1. Sr3O2Se (P-3m1): mBJ hole effective mass (harmonic mean over directions) 0.782 m₀
2. Pb2NaRbI6 (#123): r2SCAN+rVV10 hole effective mass (harmonic mean over directions) 0.110 m₀
3. SnHfSr2O6 (#87): DFT-PBE (remark: doubtful) hole effective mass (harmonic mean over directions) 2.215 m₀
4. AlBN2 (P-3m1), at 3 GPa: PBE+D3(BJ) hole effective mass (harmonic mean over directions) 2.487 m₀
5. NaPF6 (#225): DFT (LDA) (remark: doubtful) hole effective mass (harmonic mean over directions) 4.925 m₀
6. CuAgBr2 (#156): DFT-PBE hole effective mass (harmonic mean over directions) 0.494 m₀
7. Li4SiGeO6 (#8): DFT-PBEsol hole effective mass (harmonic mean over directions) 2.565 m₀
8. TiFe2SrO6 (#146): PBE+U (remark: doubtful) hole effective mass (harmonic mean over directions) 1.842 m₀